Q: What does DFT-PBEsol give for Ni2Cu3Pt3Al2 (space group Pm)?
A: The net spin moment is 0.07 μ_B/atom.

Task: estimate the MGGAC result for CoNi4Pt5 (space group P4/mmm).
Answer: net spin moment 0.74 μ_B/atom

Task: estimate the TM result for Bi2Cr2Ra (space group I4/mmm) (at 0.5 GPa).
Answer: net spin moment 0.00 μ_B/atom

Q: What does DFT-PBEsol give for Ag2Cu3Ni4 (space group Imm2)?
A: The net spin moment is 0.07 μ_B/atom.

Task: estimate the DFT (LDA) result for CuMg2O4Pb (space group Pmm2) (on the lattice of CdPbMg2O4).
Answer: net spin moment 0.00 μ_B/atom

Q: What does DFT-PBEsol give for pyrochlore Mo2O7Y2 (at 5 GPa)?
A: The net spin moment is 0.36 μ_B/atom.

Task: estimate the DFT-r2SCAN result for Fe3RuZn4 (space group P4/mmm).
Answer: net spin moment 1.07 μ_B/atom

Q: What does DFT-PBEsol give for GaInMo2O8 (space group Imm2) (+4.5% shear strain between [001] and [010])?
A: The net spin moment is 0.15 μ_B/atom.

Q: What does DFT-r2SCAN give for CrMo4Ni (space group P3m1) (on the lattice of WMo4Ni) (remark: doubtful: the run may have ended in a false, metastable or unconverged electronic or spin state)?
A: The net spin moment is 0.00 μ_B/atom.

Q: What does BLYP give for Cr2FeGa (space group F-43m) (remark: doubtful)?
A: The net spin moment is 0.24 μ_B/atom.

Task: estimate the DFT-r2SCAN result for CdNiSn2U2 (space group P-6m2).
Answer: net spin moment 1.06 μ_B/atom

Task: estimate the DFT-PBEsol result for CoCs5O2S (space group P4/mmm).
Answer: net spin moment 0.22 μ_B/atom

Task: estimate the DFT-r2SCAN result for BaFeO6Sb (space group P312) (on the lattice of BaRuSbO6).
Answer: net spin moment 0.33 μ_B/atom

Q: What does BEEF-vdW give for Co4Ga5Rh (space group P4/mmm) (-0.5% uniaxial strain along [001])?
A: The net spin moment is 0.09 μ_B/atom.

Q: What does DFT-r2SCAN give for LiNi2Pd2Pt4 (space group Imm2)?
A: The net spin moment is 0.34 μ_B/atom.

Task: estimate the LDA+U result for Cl2MnO2Sn2 (space group C2/m) (spins up-up-down).
Answer: net spin moment 0.24 μ_B/atom